Calculated properties

formula, symmetry, case, theory, remark, isotropic ¹¹⁹Sn hyperfine coupling constant A_iso [MHz], anisotropic ¹¹⁹Sn hyperfine coupling constant b (A∥ = a + 2b) [MHz]
rutile SnO2, P42/mnm, "Al on Sn's site next to Al on Sn's site, charge 0, spin 1, about C1 symmetry, nucleus: Sn with 6 O at 2.02 to 2.26 Å, 4.86 Å from the atom with the most spin", r2SCAN on HSE06 geometries, the isotropic part lacks core polarization, 60.9, 2.36